Simulation summary

According to HSE06@PBE, Zr3GeO8 in C2/m, monoclinic has a calculated band gap of 3.9 eV.